Calculated properties

* Heusler MgNi2In (Fm-3m), (110) surface, 8.6 Å film: GGA-PBEsol work function 4.3 eV
* MgSc₂Zn(110) (No. 99), 8.9 Å film: GGA-PBEsol work function 3.3 eV